Simulation summary

PBE predicts that 2H-SiC (P63mc) (started as wurtzite) has a relative energy vs. the Cm polymorph of -624.1 meV/atom.
PET-OMAD-S (machine-learned potential) gives ordered Si$_{0.5}$Sn$_{0.5}$ (P6$_{3}$mc) a relative energy vs. the Cm polymorph of -113.0 meV/atom.
LAK predicts that zincblende Si$_{0.5}$Ge$_{0.5}$ (remark: doubtful: it includes the strain energy of another functional's geometry) has a relative energy vs. the Cm polymorph of 13.30 meV/atom.